In-Ga-Zn oxide (amorphous, 3:2:1 metal atomic ratio), O atom (bonded to 2 In and 1 Ga; 3.62 Å from the defect) at interstitial H (charge -1; as a hydroxyl; nearest metals Ga at 2.4 Å, In at 2.7 Å, Ga at 2.8 Å, Ga at 3.0 Å and Ga at 3.0 Å); HSE06 on r2SCAN geometries (remark: such values missed their lab check; a learned potential made the glass; metals trap two of the electrons, and in HSE06 such forms are almost never as stable as charge +1); ¹⁷O quadrupole coupling constant (C_Q) 5.66 MHz
In-Ga-Zn oxide (amorphous, 1:3:2 metal atomic ratio), In atom (bonded to 5 O and 1 H; to 5 O without the defect; 2.29 Å from the defect) at interstitial H (charge -1; as H on metal; nearest metals In at 1.8 Å, In at 2.3 Å, Ga at 2.4 Å, Ga at 2.7 Å and Ga at 3.1 Å); LAK on r2SCAN geometries (remark: such values missed their lab check, which had only other elements; a learned potential made the glass; usually not the lowest form at this charge; includes a lasting rearrangement of the glass); ¹¹⁵In C_Q 218 MHz
the gas-phase ligand exchange BBr3 + AlI3 → BBr2I + AlBrI2; ωB97X-D3(BJ); distance between the newly bonded B and I atoms in the first product 2.10 angstrom; MBO(B–I) for the new bond in the first product 1.35; Hirshfeld partial charge on the B atom of the first product 0.06 e; length of the newly formed Al–Br bond in the second product 2.23 angstrom; second-product Mayer bond order for the newly created Al–Br bond 1.26; q_Hirshfeld(Al) in product 2 0.38 e
In-Ga-Zn oxide (amorphous, 4:1:1 metal atomic ratio), In atom (bonded to 5 O; 3.23 Å from the defect) at an O vacancy with one H 2.9 Å away (charge -1; as H on metal; the missing O was bonded to 3 In and 1 Zn; the metals nearest to the vacant site are In at 1.9 Å, In at 2.1 Å, Zn at 2.2 Å, In at 2.2 Å and In at 3.6 Å); LAK on r2SCAN geometries (remark: such values missed their lab check, which had only other elements; a learned potential made the glass; it may ionize in a larger cell; metals trap two of the electrons, and in HSE06 such forms are almost never as stable as charge +1; the sign means little, as η is near 1); ¹¹⁵In C_Q 271 MHz
TiN(100), initially bare, with N swapped for 3 Cl at 2.8 nm⁻², recoil ejection of N from the surface, kick along the outward normal to the N atom, which has 4 N-Ti bonds to the surface and lies 2.65 Å below the highest atom, 0.71 nm² cell at 0 K; r2SCAN molecular dynamics (remark: not checked against measurements); outward kinetic energy of escaped nitrogen (estimated, 11.79 eV recoil) 0.98 eV
diamond (carbon), monovacancy complexed with substitutional Ge (V_C–Ge_C), charge -1, spin 1/2, about C2h symmetry, nucleus: Ge with 6 C at 2.00 to 2.02 Å, part of the defect, 2.02 Å from the atom with the most spin; hybrid DFT (HSE06); germanium-73 quadrupole coupling constant (QCC) 20.9 MHz; nuclear quadrupole coupling asymmetry η 0.63; spin-up minus spin-down electron count in the atom's Voronoi cell -0.009 electrons; net s-electron spin within the atom's projector augmented-wave sphere -0.015 electrons; p-orbital spin population in the atom's PAW sphere -0.042 electrons; d-orbital spin population in the atom's PAW sphere 0.053 electrons
aqueous oxidation of the Si-Ge bond of SiH-Ge at a corner of a ten-atom cage cut from silicon and capped with H, as on a (111) face, with Si elsewhere (a cluster model of SiGe) by peracetic acid, 3 further explicit waters, etchant at 1 mol/L, one-step oxidation; LC-ωPBE-D3(BJ)/SMD//B3LYP-D4 (remark: this method missed its lab check; the change with temperature is unreliable; ωB97M-V's barriers for Ge and SiGe are far above those from measured etch rates); log10 of the pseudo-first-order Eyring rate constant per bond in s⁻¹ at 80 °C and 1 mol/L etchant -9.5
polar Pca2₁ phase of Hf0.5Zr0.5O2 with 6.25 cat.% Y and 6.25 cat.% Ta, (001) film at +2% biaxial strain, one quasi-random Hf14Zr14Y2Ta2O64 cell; r2SCAN+rVV10 (remark: not checked against measurements); calculated VBM–CBM gap (counting any defect levels) 4.18 eV
hexagonal ZnO (P63mc) in which Ta substitutes for 1.39% of the Zn (dopant concentration 5.9×10²⁰ cm⁻³), periodic array of neutral dopants, at the undoped r2SCAN lattice, site symmetry 3m, no spin-orbit coupling; LAK on r2SCAN geometries (remark: not checked against measurements; another form is close in energy, and other methods may prefer it); calculated VBM-referenced mean energy of the in-gap impurity band (IB) 1.28 eV; calculated energy of the in-gap impurity band bottom with respect to the valence band edge 1.02 eV; calculated upper edge of the in-gap impurity band relative to the VBM 1.34 eV; in-gap impurity band filling 100 %; Ta character of the in-gap impurity band 2 %; contribution of the atoms neighboring Ta to the in-gap impurity band 1 %
amorphous ternary oxide containing indium and zinc in a mole ratio of 1 to 2, Zn atom (bonded to 4 O; 3.51 Å from the defect) at an O vacancy (charge +2; the missing O was bonded to 1 In and 3 Zn; nearest metals Zn at 2.5 Å, In at 2.8 Å, Zn at 2.9 Å, Zn at 3.0 Å and Zn at 3.1 Å); DFT (r2SCAN) (remark: not checked against measurements; a learned potential made the glass; without the cell's charged background, about 0.2 eV higher per unit of positive charge; with the core hole its sign may differ); initial-state zinc 1s core-electron binding energy minus its mean value in the film without defects 0.01 eV; initial-state Zn 1s core-level shift (CLS) from the same atom's binding energy in the pristine structure 0.23 eV
cubic SrTiO3 (Pm-3m), Ca on Sr's site; hybrid DFT (HSE06); distance between Ca and its nearest neighbor O in the +2 charge state 2.33 angstrom; Ca off-site displacement, q = +2 0.30 angstrom; distance between Ca and its nearest neighbor O in the 0 charge state 2.53 angstrom; Ca off-site displacement, q = 0 0.08 angstrom
a-InGaZnO4, initially bare, with O swapped for 2 F at 0.9 nm⁻², recoil ejection of F from the surface, kick along the outward normal to the F atom, which has 1 F-In and 1 F-Ga bonds to the surface and is outermost, 1.16 nm² cell at 0 K; r2SCAN molecular dynamics (remark: not checked against measurements; a learned potential made the glass); outward kinetic energy of escaped fluorine (estimated, 6.613 eV recoil) 0.31 eV; outward kinetic energy of escaped fluorine (estimated, 8.398 eV recoil) 2.19 eV